* amorphous mixed oxide of indium, gallium and zinc in the atomic proportions 3:1:1, Zn atom (with a share of the trapped electrons; neighbours O at 2.07, 2.18, 2.26 and 2.38 Å; nearest metal In at 2.68 Å; 5.28 Å from the defect) at interstitial H (charge -1; as a hydroxyl; nearest metals In at 2.3 Å, Zn at 2.3 Å, Zn at 2.6 Å, In at 2.7 Å and In at 2.8 Å): LAK ΔSCF on r2SCAN geometries (remark: not checked against measurements; a learned potential made the glass; it may ionize in a larger cell; metals trap two of the electrons, and in HSE06 such forms are almost never as stable as charge +1; without the cell's charged background, about 0.2 eV higher per unit of positive charge) Zn 2p core-level shift (CLS) from the mean Zn binding energy in the pristine film 0.07 eV
* amorphous Ga-Zn-O with Ga:Zn = 1:5, Zn atom (with a share of the trapped electrons; neighbours O at 1.99, 2.01 and 2.13 Å; nearest metal Zn at 2.48 Å; 1.72 Å from the defect) at an O vacancy holding one H (charge -1; as H on metal; the missing O was bonded to 4 Zn; nearest metals Zn at 1.6 Å, Zn at 1.7 Å, Zn at 1.7 Å, Zn at 2.2 Å and Zn at 3.5 Å): r2SCAN ΔSCF (remark: not checked against measurements; a learned potential made the glass; metals trap two of the electrons, and in HSE06 such forms are almost never as stable as charge +1; without the cell's charged background, about 0.2 eV higher per unit of positive charge) Zn 2p core-level shift (CLS) from the mean Zn binding energy in the pristine film 0.22 eV
* amorphous Ga-Zn-O with Ga:Zn = 1:2, Zn atom (with a share of the trapped electrons; neighbours O at 2.05, 2.07 and 2.12 Å; nearest metal Zn at 2.38 Å; 1.41 Å from the defect) at an O vacancy with one H 4.0 Å away (charge -1; as H on metal; the missing O was bonded to 1 Ga and 2 Zn; the metals nearest to the vacant site are Zn at 1.4 Å, Zn at 1.7 Å, Ga at 2.1 Å, Ga at 3.1 Å and Zn at 3.2 Å): LAK ΔSCF on r2SCAN geometries (remark: not checked against measurements; a learned potential made the glass; metals trap two of the electrons, and in HSE06 such forms are almost never as stable as charge +1; without the cell's charged background, about 0.2 eV higher per unit of positive charge) Zn 2p core-level shift (CLS) from the mean Zn binding energy in the pristine film -0.09 eV
* amorphous mixed oxide of indium, gallium and zinc in the atomic proportions 2:3:1, Zn atom (neighbours O at 1.96, 1.97 and 2.06 Å; H at 1.82 Å; nearest metal Ga at 2.97 Å; 1.82 Å from the defect) at an O vacancy with one H 2.5 Å away (charge -1; as H on metal; the missing O was bonded to 2 In, 1 Ga and 1 Zn; the metals nearest to the vacant site are In at 1.6 Å, Ga at 1.7 Å, Zn at 2.3 Å, In at 2.6 Å and In at 3.5 Å): HSE06 ΔSCF on r2SCAN geometries (remark: not checked against measurements; a learned potential made the glass; metals trap two of the electrons, and in HSE06 such forms are almost never as stable as charge +1; without the cell's charged background, about 0.2 eV higher per unit of positive charge) Zn 2p core-level shift (CLS) from the mean Zn binding energy in the pristine film 0.27 eV
* amorphous mixed oxide of indium, gallium and zinc in the atomic proportions 1:1:2, Zn atom (neighbours O at 1.88, 1.89 and 1.95 Å; nearest metal In at 2.95 Å; 2.12 Å from the defect) at an O vacancy (charge +2; the missing O was bonded to 1 Ga and 3 Zn; nearest metals Zn at 2.1 Å, Zn at 2.3 Å, Ga at 2.9 Å, Zn at 2.9 Å and Zn at 3.4 Å): HSE06 ΔSCF on r2SCAN geometries (remark: not checked against measurements; a learned potential made the glass; without the cell's charged background, about 0.2 eV higher per unit of positive charge) Zn 2p core-level shift (CLS) from the mean Zn binding energy in the pristine film 0.72 eV
* zinc selenide, Cl_Se, charge +1, atom: Zn with 3 Se at 2.41 Å and 1 Cl at 2.63 Å, 2.6 Å from the defect: r2SCAN ΔSCF (remark: such values missed their lab check, which had only other elements) binding-energy shift of the Zn 2p photoemission peak from its position in the defect-free material 0.72 eV, initial-state contribution to the Zn 2p core-level shift relative to the perfect crystal 0.59 eV, screening contribution to the Zn 2p binding-energy shift with respect to the pristine crystal 0.13 eV
* low-density amorphous InGaZnO₄ (4.75 g/cm³), Zn atom (neighbours O at 1.93, 2.01 and 2.08 Å; H at 1.58 Å; nearest metal Zn at 3.07 Å; 1.58 Å from the defect) at two interstitial H from a split H2 (charge 0; as one H on metal and a hydroxyl; the metals nearest to either H are Zn at 1.6 Å, Ga at 2.5 Å, Zn at 2.5 Å, Ga at 3.2 Å and In at 3.7 Å): HSE06 ΔSCF on r2SCAN geometries (remark: not checked against measurements; a learned potential made the glass) Zn 2p core-level shift (CLS) from the mean Zn binding energy in the pristine film -0.54 eV
* amorphous In-Zn-O with In:Zn = 1:2, Zn atom (with a share of the trapped electrons; neighbours O at 2.09, 2.10 and 2.12 Å; nearest metal Zn at 2.61 Å; 1.65 Å from the defect) at an O vacancy holding one H (charge -1; as H on metal; the missing O was bonded to 4 Zn; nearest metals Zn at 1.6 Å, Zn at 1.6 Å, Zn at 1.8 Å, Zn at 2.1 Å and Zn at 3.3 Å): LAK ΔSCF on r2SCAN geometries (remark: not checked against measurements; a learned potential made the glass; it may ionize in a larger cell; metals trap two of the electrons, and in HSE06 such forms are almost never as stable as charge +1; without the cell's charged background, about 0.2 eV higher per unit of positive charge) Zn 2p core-level shift (CLS) from the mean Zn binding energy in the pristine film 0.15 eV
* amorphous In-Ga-Zn oxide (In:Ga:Zn = 3:2:1), Zn atom (neighbours O at 1.93, 1.99, 2.01 and 2.06 Å; nearest metal Ga at 2.86 Å), defect-free, quenched sample 4: r2SCAN ΔSCF (remark: not checked against measurements; a learned potential made the glass) Zn 2p core-level shift (CLS) from the mean Zn binding energy in the pristine film 0.13 eV
* amorphous mixed oxide of indium, gallium and zinc in the atomic proportions 2:1:3, Zn atom (with a share of the trapped electrons; neighbours O at 2.01, 2.05 and 2.09 Å; nearest metal In at 2.77 Å; 3.52 Å from the defect) at interstitial H (charge -1; as a hydroxyl; nearest metals Zn at 2.5 Å, In at 2.5 Å, Zn at 2.5 Å, Zn at 2.6 Å and In at 2.7 Å): LAK ΔSCF on r2SCAN geometries (remark: not checked against measurements; a learned potential made the glass; it may ionize in a larger cell; metals trap two of the electrons, and in HSE06 such forms are almost never as stable as charge +1; without the cell's charged background, about 0.2 eV higher per unit of positive charge) Zn 2p core-level shift (CLS) from the mean Zn binding energy in the pristine film -0.47 eV
* amorphous In-Ga-Zn oxide (In:Ga:Zn = 1:3:2), Zn atom (with a share of the trapped electrons; neighbours O at 1.99, 2.00 and 2.11 Å; nearest metal Ga at 2.37 Å; 1.74 Å from the defect) at an O vacancy holding one H (charge -1; as H on metal; the missing O was bonded to 2 Ga and 1 Zn; nearest metals Ga at 1.6 Å, Zn at 1.7 Å, Ga at 1.9 Å, Ga at 2.9 Å and Zn at 3.4 Å): HSE06 ΔSCF on r2SCAN geometries (remark: not checked against measurements; a learned potential made the glass; it may ionize in a larger cell; metals trap two of the electrons, and in HSE06 such forms are almost never as stable as charge +1; without the cell's charged background, about 0.2 eV higher per unit of positive charge) Zn 2p core-level shift (CLS) from the mean Zn binding energy in the pristine film -0.52 eV
* amorphous In-Ga-Zn oxide (In:Ga:Zn = 2:1:1), Zn atom (neighbours O at 1.82, 1.95, 2.01 and 2.12 Å; nearest metal Ga at 2.83 Å; 3.87 Å from the defect) at interstitial H (charge +1; as a hydroxyl; nearest metals Zn at 2.5 Å, In at 2.5 Å, Ga at 2.7 Å, In at 2.7 Å and In at 2.9 Å): HSE06 ΔSCF on r2SCAN geometries (remark: not checked against measurements; a learned potential made the glass; includes a lasting rearrangement of the glass; without the cell's charged background, about 0.2 eV higher per unit of positive charge) Zn 2p core-level shift (CLS) from the mean Zn binding energy in the pristine film -0.04 eV
* amorphous In-Ga-Zn oxide (In:Ga:Zn = 1:2:1), Zn atom (neighbours O at 2.04, 2.04, 2.04 and 2.39 Å; H at 1.64 Å; nearest metal Ga at 2.92 Å; 1.64 Å from the defect) at an O vacancy holding one H (charge -1; as H on metal; the missing O was bonded to 1 In, 1 Ga and 1 Zn; nearest metals Ga at 1.6 Å, Zn at 1.7 Å, In at 2.5 Å, Zn at 3.2 Å and Ga at 3.2 Å): LAK ΔSCF on r2SCAN geometries (remark: not checked against measurements; a learned potential made the glass; metals trap two of the electrons, and in HSE06 such forms are almost never as stable as charge +1; without the cell's charged background, about 0.2 eV higher per unit of positive charge) Zn 2p core-level shift (CLS) from the mean Zn binding energy in the pristine film 0.13 eV
* amorphous In₃GaZn₂O₈ with an amorphous HfO₂ overlayer, Zn atom (bonded to 5 O at 1.89 to 2.25 Å; 3.0 Å from the defect's centre; 1.1 Å into the amorphous In3GaZn2O8 from the interface) at an O vacancy with added NH (charge +6; 0.7 Å into the amorphous In3GaZn2O8 from the interface) in a stack: PBEsol ΔSCF on HSE06 geometries (remark: atoms' shifts narrowly missed their lab check; one small model of the interface; includes a wider rearrangement of the stack; atoms move off their sites; the passivant doesn't stay bonded at the defect; a lower structure may be missing) Zn 2p core-level shift relative to the same atom in the defect-free structure 1.36 eV, initial-state component of the Zn 2p CLS vs. the same atom in the defect-free cell 1.30 eV, Zn 2p ΔBE, final-state part (with defect minus without, same atom) 0.06 eV
* amorphous mixed oxide of indium, gallium and zinc in the atomic proportions 3:1:2, Zn atom (with a share of the trapped electrons; neighbours O at 1.92, 2.08 and 2.21 Å; nearest metal Ga at 2.47 Å; 2.64 Å from the defect) at interstitial H (charge -1; as a hydroxyl; nearest metals Ga at 2.3 Å, Zn at 2.6 Å, In at 2.7 Å, Ga at 2.8 Å and In at 2.8 Å): HSE06 ΔSCF on r2SCAN geometries (remark: not checked against measurements; a learned potential made the glass; it may ionize in a larger cell; metals trap two of the electrons, and in HSE06 such forms are almost never as stable as charge +1; without the cell's charged background, about 0.2 eV higher per unit of positive charge) Zn 2p core-level shift (CLS) from the mean Zn binding energy in the pristine film -0.27 eV